Calculated properties

SCAN gives W2Mo2Te5SSe2 (Cm) (remark: doubtful) a conduction-band effective mass of 0.53 m0. WC predicts that YTaO4 (I-4m2, #119) (same cell size and shape as ScTaO4) (remark: doubtful) has a conduction-band effective mass of 0.44 m0. PBE gives ScNbO4 (Pmc2_1, #26) a conduction-band effective mass of 2.75 m0. GLLB-SC predicts that Ga2AlAs3 (Imm2, #44) has a conduction-band effective mass of 0.07 m0.